Task: estimate the r2SCAN result for an In atom (bonded to 6 O; 2.77 Å from the defect) at interstitial H (charge +1; as a hydroxyl; nearest metals Zn at 2.3 Å, Zn at 2.6 Å, Zn at 2.7 Å, In at 2.8 Å and In at 2.8 Å) in amorphous indium gallium zinc oxide with an atomic ratio of In:Ga:Zn = 4:2:3 (remark: such values missed their lab check, which had only other elements; a learned potential made the glass).
Answer: nuclear quadrupole interaction constant C_Q(¹¹⁵In) -160 MHz and η (EFG) 0.61

Q: What does HSE06 give for an O dangling bond (backed by one Si) near the interface of SiO2 on Si0.75Ge0.25(001) strained to Si (5.4 Å into the amorphous SiO2 from interface 1) (remark: one site in one model; a charge may be bound only by the small cell; has a partly filled orbital)?
A: The total spin magnetic moment (q = 0) is 1 μ_B, the shortest bond distance from the O atom, to a neighbouring Si, charge state 0 is 1.584 Å, the IAO charge on the oxygen atom (q = 0) is -0.80 e and the largest Hirshfeld atomic magnetic moment, on O, in charge state 0 is 0.45 μ_B.

Q: What does RPBE//r2SCAN+rVV10 give for an inhibitor layer of imidazole (bound by imidazole → C3H3N2* + ½ H2) on bare Cu(111) (1.48 nm² cell) (remark: r2SCAN+rVV10 missed its lab check on layers' densities and losses)?
A: The saturation uptake per unit area, until sites run out or further molecules gain over 0.5 eV less than the first is 4.7 molecules per nm².

Q: What does ωB97M-V/C-PCM//B3LYP-D4 give for the oxidation of the Si–Ge bond in SiGe (modeled by the cluster SiH2(GeH3)-GeH3) by H2O2 combined with HF in aqueous solution (3 further explicit waters, etchant at 1 mol/L, its parts already together, one-step oxidation) (remark: this method missed its lab check)?
A: The relative Gibbs energy of the pre-reactive complex (25 °C, separated reactants as zero) is 43.6 kJ/mol, the Gibbs energy of the transition state relative to the separated reactants (Si-O forms, Ge-O forms, Si-Ge breaks, O-O breaks and 4 H transfers, 25 °C) is 140.2 kJ/mol and the Gibbs free energy of the product complex relative to the separated reactants at 25 °C is -390.4 kJ/mol.

Task: estimate the ωB97M-V/SMD//B3LYP-D4 result for the third intermediate in the aqueous cleavage of the Si-N bond of Si(NH2)3-NH2 (a cluster model of silicon nitride) by HF with H3O⁺ (3 further explicit waters, etchant at 1 mol/L, its parts already together, associative path; at this point: adduct).
Answer: Si-N WBO (bond to leaving group) 0.53, IAO charge on the central Si atom 1.76 e, IAO atomic charge on the departing N atom -0.80 e and bond order (Wiberg) of the new Si–O linkage 0.80

Q: What does rev-vdW-DF2 give for the reaction Ru(CH2CHCHCH2)(PhEt)* → Ru(CH2CHCHCH)(PhEt)* + H* on Ru(0001) (PhEt: ethylbenzene) (remark: this method puts whole depositions too far uphill)?
A: The energy of reaction with all species adsorbed separately is -0.86 eV.

Task: estimate the scalar-relativistic Hartree-Fock result for a free pair of neutral helium and tellurium atoms (lowest electronic state found, relative to the separate atoms) (remark: not checked against measurements).
Answer: interaction potential at an internuclear distance of 1.4 Å 5.006 eV, interaction potential at an internuclear distance of 1.5 Å 3.817 eV, interaction potential at an internuclear distance of 1.6 Å 3.083 eV, interaction potential at an internuclear distance of 1.8 Å 2.337 eV, interaction potential at an internuclear distance of 2 Å 1.398 eV and interaction potential at an internuclear distance of 2.2 Å 0.794 eV

Q: What does r2SCAN give for an In atom (bonded to 6 O; 3.93 Å from the defect) at an O vacancy (charge 0; the missing O was bonded to 1 In and 3 Zn; nearest metals In at 1.5 Å, Zn at 2.0 Å, Zn at 2.1 Å, Zn at 2.2 Å and Ga at 3.9 Å) in amorphous InGaZnO4 (remark: such values missed their lab check, which had only other elements; a learned potential made the glass)?
A: The nuclear quadrupole interaction constant C_Q(¹¹⁵In) is -112 MHz and the η (EFG) is 0.67.

Task: estimate the r2SCAN+rVV10//rev-vdW-DF2 result for SiCl2CH3 adsorbed on W(110) (remark: the same calculation in rev-vdW-DF2 missed its lab check).
Answer: formation energy w.r.t. CH4(g) + SiH4(g) + HCl(g) + H2(g) -3.72 eV

Q: What does r2SCAN+rVV10 give for a self-supporting (110)-cut sheet of orthorhombic HfO2 (polar space group Pmn2_1, No. 31) made up of 5 layers of cations (indexed on a 3.4 × 5.1 × 3.8 Å cell, with 1 HF taken up on each face per 47 Å² cell) (remark: not checked against measurements)?
A: The cation layer 1–2 spacing (surface layer = 1, avg. of both sides) is 2.817 Å and the cation layer 2–3 spacing (surface layer = 1, avg. of both sides) is 2.847 Å.

Task: estimate the rev-vdW-DF2 result for CH* -> C* + H* on Al-terminated Al3Ta(110) (remark: this method missed its lab check).
Answer: Ea from the adsorbed reactant 1.82 eV

Q: What does r2SCAN on HSE06 geometries give for the (V_Ga + Ge_Ga) complex in GaN (charge -1, spin 1/2, about Cs symmetry, nucleus: Ga with 4 N at 1.95 to 1.96 Å, 2.94 Å from the atom with the most spin) (remark: the isotropic part lacks core polarization; in a test radical the isotropic part was over 25% off the all-electron value)?
A: The A_iso(⁶⁹Ga) is -7.05 MHz and the dipolar hyperfine coupling T(⁶⁹Ga) (A∥ = A_iso + 2T) is 0.20 MHz.

Task: estimate the HSE06 on r2SCAN geometries result for an O atom (bonded to 2 Ga and 1 Zn; 3.14 Å from the defect) at an O vacancy holding one H (charge -1; as H on metal; the missing O was bonded to 2 In and 1 Ga; nearest metals In at 2.0 Å, In at 2.3 Å, Ga at 2.4 Å, Ga at 3.0 Å and Zn at 3.5 Å) in amorphous indium gallium zinc oxide with an atomic ratio of In:Ga:Zn = 3:1:2 (remark: such values missed their lab check; a learned potential made the glass; metals trap two of the electrons, and in HSE06 such forms are almost never as stable as charge +1).
Answer: nuclear quadrupole coupling constant C_Q of ¹⁷O 5.69 MHz

Task: estimate the r2SCAN result for an O atom (bonded to 1 In and 2 Ga; to 1 In and 3 Ga without the defect; 2.72 Å from the defect) at an O vacancy (charge +2; the missing O was bonded to 2 In and 2 Ga; nearest metals Ga at 2.0 Å, In at 2.4 Å, In at 3.0 Å, Ga at 3.1 Å and In at 3.3 Å) in amorphous ternary oxide containing indium and gallium in a mole ratio of 1 to 5 (remark: not checked against measurements; a learned potential made the glass; includes a lasting rearrangement of the glass; without the cell's charged background, about 0.2 eV higher per unit of positive charge; with the core hole its sign may differ).
Answer: O 1s binding energy shift in the initial-state approximation, relative to the O mean in the pristine film 0.20 eV and initial-state oxygen 1s core-electron binding energy minus that of the same atom without the defect 0.05 eV

Q: What does DD-RSH-CAM give for Cr_Si in beta-Si3N4 (remark: this method missed its lab check on levels)?
A: The emission linewidth at 300 K for electron capture by the 0 charge state is 0.81 eV.

Task: estimate the r2SCAN+rVV10 result for O adsorbed on clean Pt(111), coverage 15.0 nm⁻² (0.80 nm² cell) (remark: a rebuilt layer, which a real surface needn't reach; r2SCAN+rVV10's magnetism here may be an artefact).
Answer: average Bader atomic charge before the modification, for lifted surface Pt bonded to 4 of the added O -0.05 e, mean Bader charge on the modified surface, lifted Pt bonded to 4 added O 1.09 e, average length of the intact Pt–Pt back bonds before surface modification, for a lifted surface Pt that binds 4 added O 2.776 Å and bond length d_avg after modification (unbroken backbonds to Pt neighbors, lifted surface Pt coordinated to 4 added O) 3.030 Å

Q: What does RPBE//rev-vdW-DF2 give for SiH2* on Si-terminated CoSi2(111) (remark: the same calculation in rev-vdW-DF2 missed its lab check)?
A: The formation energy w.r.t. SiH4(g) + H2(g) is -0.43 eV.

Task: estimate the HSE06-D3(BJ)//r2SCAN+rVV10 result for the reaction Al* + 3 F* + SiH4(g) → Al vacancy + AlHF2(g) + SiH3F(g) at a top Al atom (originally bonded to 2 O and 2 F) on amorphous Al2O3 with 7.2×10¹⁴ F atoms/cm² (1.11 nm² cell) (remark: r2SCAN+rVV10 missed its lab check on which materials etch; one patch of a glass that a learned potential made; the surface is metastable, as it has a lower form).
Answer: overall reaction energy per atom removed 3.66 eV

Task: estimate the LAK + Boltzmann transport with a constant mean free path result for Rb3Cu8S6 (space group C2/m) (r2SCAN structure, axes b < c < a) (remark: the same calculation in r2SCAN missed its lab check; so anisotropic that a polycrystal's value can lie far from the mean).
Answer: low-field ordinary Hall constant at 295 K, averaged over field directions (positive if hole-like) -3.14 ×10⁻¹⁰ m³/C

Q: What does r2SCAN+rVV10 give for a pseudomorphically strained Pt thin film on an adsorbate-free TaC(100) substrate (1 monolayer)?
A: The work function (WF) is 4.92 eV, the minimum interatomic distance between the first monolayer and substrate C is 1.98 Å, the Bader charge per atom in the first layer is -0.40 e, the top-layer spin magnetic moment per atom (Hirshfeld, absolute value) is 0.00 μ_B and the εd − EF (top layer) is -2.58 eV.

Q: What does r2SCAN+rVV10 give for polar orthorhombic HfO2 (space group Pca2_1) with 3.12% of the cations replaced by La and 3.12% by Ta (stress-free, one quasi-random Hf30LaTaO64 cell, lowest unconstrained path found for polarization reversal in 32 formula units)?
A: The transition-state volume per cation is 33.21 Å³ and the calculated band gap (at the transition state) is 4.19 eV.

Q: What does LDA give for anatase TiO2:B,Ta (1 B and 1 Ta at Ti sites, 8-formula-unit cell) (lowest arrangement found, stress-free, space group P1, the ideal anatase cell's axes a ≤ b) (remark: not checked against measurements; the cell is polar, so this may be a frozen ferroelectric's response; includes local shifts around the defects)?
A: The point-charge polarization with formal ionic charges is 21.8 μC cm⁻².

Q: What does r2SCAN+rVV10 give for a free-standing (111) film of 8 cation layers cut from cubic P-43m ZrO2 (bare, held to its symmetry) (remark: not checked against measurements; keeps its phase only while its symmetry is held)?
A: The surface formation energy (mean of both faces) is 1.39 J/m², the energy with respect to the bulk monoclinic (P21/c) phase is 333.5 meV per cation, the excess energy over the most stable geometry identified for the same slab is 17 meV per cation and the unsigned vacuum potential jump ΔV_vac between opposite faces is 0.08 eV.

Task: estimate the harmonic transition-state theory on optB88-vdW//rev-vdW-DF2 result for the reaction SiCH3* + H* → CH4* + Si* on Si-terminated C49-TiSi2(021) (axes a < c < b) (remark: the same calculation in rev-vdW-DF2 missed its lab check on barriers).
Answer: log10 k_fwd (s⁻¹ per site, unit coverages) at 200 °C -9.0, log10 k_fwd (s⁻¹ per site, unit coverages) at 300 °C -5.1, log10 k_fwd (s⁻¹ per site, unit coverages) at 400 °C -2.3 and common logarithm of the rate constant of the back reaction in s⁻¹ per site, at 300 °C and unit coverages -3.4

Task: estimate the r2SCAN result for an In atom (bonded to 5 O at 2.05 to 2.24 Å) (the higher in coupling of 2 such) in amorphous ternary oxide containing indium and gallium in a mole ratio of 3 to 1 (defect-free, quenched sample 3) (remark: such values missed their lab check, which had only other elements; a learned potential made the glass).
Answer: nuclear quadrupole interaction constant C_Q(¹¹⁵In) 310 MHz and η (EFG) 0.65

Q: What does r2SCAN give for an O atom (bonded to 1 Ga and 3 Zn; 2.95 Å from the defect) at an O vacancy holding one H (charge +1; as H on metal; the missing O was bonded to 4 Zn; nearest metals Zn at 2.0 Å, Zn at 2.0 Å, Zn at 2.0 Å, Zn at 3.0 Å and Zn at 3.4 Å) in amorphous indium gallium zinc oxide with an atomic ratio of In:Ga:Zn = 1:1:4 (remark: not checked against measurements; a learned potential made the glass; without the cell's charged background, about 0.2 eV higher per unit of positive charge; with the core hole its sign may differ)?
A: The O 1s binding energy shift in the initial-state approximation, relative to the O mean in the pristine film is 0.42 eV and the initial-state oxygen 1s core-electron binding energy minus that of the same atom without the defect is -0.30 eV.

Q: What does r2SCAN give for B at the Σ11 (332) symmetric tilt grain boundary about [1-10] in bcc Mo (substituting for Mo 1.9 Å from the boundary plane, one solute atom per 0.93 nm²) (remark: this method missed its lab check)?
A: The E_seg relative to an interstitial site in bulk Mo (negative if bound) is -1.15 eV.

Q: What does ωB97M-V//ωB97X-D3(BJ) give for WF2Cl4⁻(g) → WF2Cl3(g) + Cl⁻(g) (remark: not checked against measurements; far from the other functionals)?
A: The dissociation energy (T = 0 K) is 3.04 eV.

Q: What does r2SCAN+rVV10 give for pseudomorphic Ir on monolayer WSe2 (remark: this method missed its lab check on wetting)?
A: The incremental formation energy per atom of layer 1 vs. unstrained bulk metal (negative values indicate wetting) is 3.92 eV, the ΔE per atom for adding monolayer 2 from unstrained bulk metal is 0.65 eV, the ΔE per atom for adding monolayer 3 from unstrained bulk metal is 0.68 eV, the change in surface energy on adding the first monolayer, relative to the bulk metal is 6.66 J/m² and the average energy per atom to desorb the whole first monolayer as free atoms is 3.66 eV.

Task: estimate the r2SCAN+rVV10 with HSE06 band edges + a hydrogenic model with r2SCAN's band mass result for Sb_Te in 2H-MoTe2 (space group P63/mmc) (remark: this method missed its lab check).
Answer: (0/-1) defect level above the top of the valence band 0.08 eV and (0/-1) defect level below the bottom of the conduction band 1.11 eV

Q: What does r2SCAN+rVV10 give for a cluster of 2 Al atoms on the bare ZrN(100) surface (lowest flat-lying form)?
A: The min. d(Al–Al), intracluster is 2.94 Å, the shortest distance to a surface N atom is 1.98 Å, the cluster charge by Bader (QTAIM) partitioning is 0.17 e, the Σm_Hirshfeld over the cluster atoms (spin only) is 0.0 μ_B and the E_adh (vs. isolated cluster at its as-adsorbed geometry, positive if bound) is 5.96 eV.

Q: What does ωB97X-D3(BJ) give for the formation of RuH(CH2CHCHCH2)(NH2)(CO)2 from Ru(CH2CHCHCH2)(CO)2 and NH3 by gas-phase oxidative addition?
A: The Hirshfeld charge q_Ru in reactant 1 is 0.31 e, the R_N–H (reacting bond in reactant 2) is 1.01 Å, the Mayer bond index for the N-H bond that reacts in the second reactant is 1.00 and the Hirshfeld charge at the N center of the second reactant is -0.33 e.